DFT results

Task: estimate the HSEsol result for Sr5O2(AsO3)(AsO4) [P2_1].
Answer: calculated energy band gap 4.21 eV

Task: estimate the r²SCAN result for the (10-14) LiNbO3-type zinc metatitanate surface.
Answer: surface formation energy 1.26 J/m²

Q: What does r²SCAN give for Hf3TiN2 [Amm2]?
A: The equilibrium crystal shape (ECS) elongation is 1.03, the degree of flatness of the equilibrium particle shape is 1.02, the area fraction of the dominant facet family in the Wulff shape is 27 %, the average surface energy γ_avg of the Wulff particle is 2.24 J/m², the formation energy E_f of 5 nm NPs is -1.093 eV per atom and the sphericity of the Wulff shape is 0.94.

Q: What does r²SCAN give for K3Hf4Ta2N9 [C2/m]?
A: The formation energy per atom is -1.40 eV per atom.

Q: What does r²SCAN give for a neutral Ti vacancy in TiCoRh2 [P4/mmm]?
A: The change in net magnetic moment per vacancy is 1.9 Bohr magnetons.

Q: What does r²SCAN give for Ni9Au2O13 [Pm]?
A: The formation energy per atom is -0.99 eV per atom.

Task: estimate the r2SCAN+rVV10 result for LiRhZnSn [F-43m].
Answer: formation energy per atom -0.46 eV per atom

Task: estimate the r²SCAN result for MgAlHf2N4 [P4/mmm].
Answer: formation energy per atom -1.53 eV per atom

Q: What does r²SCAN give for Ru2TiSi [Fm-3m]?
A: The net magnetization is 0.00 μB/atom.

Q: What does HSE give for K2MgSiS4 [P4_2/mcm]?
A: The calculated energy band gap is 3.28 eV.

Task: estimate the r²SCAN result for LaAcAl2O6 [Fm-3m].
Answer: net magnetization 0.00 μB/atom

Q: What does r2SCAN+rVV10 give for PbHfTi2O8 [C2/c]?
A: The formation energy per atom is -2.90 eV per atom.

Task: estimate the r²SCAN result for the (110) L12 Pd3Sn surface [Pm-3m].
Answer: surface formation energy 1.50 J/m²

Q: What does the tool for HSE06 with many-body dispersion give for GaO [P63/mmc] (scheme: MBD-FI, parts: layers)?
A: The E_exf (HSE06, no dispersion) is -0.4 meV/Å².

Task: estimate the r2SCAN+rVV10 result for NaAl7Ge [P4/nmm].
Answer: G 33 GPa and tensile modulus 84 GPa

Task: estimate the G0W0 with spin-orbit coupling result for Sr4As2S [I-42d].
Answer: calculated energy band gap 2.58 eV

Q: What does r²SCAN give for the (310) CsBeNbSe4 surface [I-4] (remark: may be polar)?
A: The surface formation energy is 0.17 J/m².

Task: estimate the r²SCAN result for the (100) surface of Na2Sr4(O2)5 [P21/c].
Answer: surface formation energy 0.35 J/m²

Task: estimate the r²SCAN result for PbCe8Cu2O20 [I4_1/a].
Answer: V/N 13.1 Å³ per atom

Task: estimate the r2SCAN+rVV10 result for La3WO6Cl3 [P6_3/m].
Answer: G 56 GPa and tensile modulus 142 GPa

Task: estimate the r²SCAN result for Li3CdSbO5 [P-1].
Answer: V/N 10.4 Å³ per atom

Q: What does r²SCAN give for Na15Mg4Al7Sn4O30 [C2]?
A: The mass density is 4.21 g cm⁻³ and the formation energy with respect to competing phases is 37 meV/atom.

Q: What does HSE give for YTh2GeSi4 [Cmcm]?
A: The mass density is 7.36 g cm⁻³ and the formation energy with respect to competing phases is 10 meV/atom.

Task: estimate the r2SCAN+rVV10 result for CsK4Zr8W52Bi8 [P4/mmm].
Answer: formation energy per atom -0.04 eV per atom

Task: estimate the r2SCAN+rVV10 result for Rb(HNO3)3(NO3) [R3].
Answer: net magnetization 0.00 μB/atom

Task: estimate the r²SCAN result for Sr2Ni9B [P6/mmm].
Answer: G 61 GPa and tensile modulus 159 GPa

Task: estimate the an optimally tuned hybrid (PBE-based, with a spin-orbit correction) result for Ba6In2O9 [I4/m].
Answer: calculated energy difference ΔEg between the smallest direct and fundamental band gaps using the optimally tuned (OT) hybrid 0.00 eV

Task: estimate the r²SCAN result for BaSrWO5 [Pnma].
Answer: V/N 14.4 Å³ per atom

Measurements on Cu4Al3 (ζ) find a density of 5.6 g/cm³.
Task: estimate the r²SCAN result for Cu4Al3 [R-3].
Answer: mass density 6.30 g cm⁻³, formation energy with respect to competing phases 24 meV/atom, cohesion energy 3.98 eV per atom and DOS at the Fermi level 0.15 per eV per atom

Q: What does r²SCAN give for the (001) Sr11P6O2 surface [P-4m2]?
A: The surface formation energy is 0.59 J/m².

Q: What does r²SCAN give for the (01-12) Cu3Zn2Al3 surface [R-3m]?
A: The WF is 4.43 eV.

Q: What does r2SCAN+rVV10 give for the (100) Zn2SiSe4 surface [I-4]?
A: The ionization potential (IP) is 5.58 eV.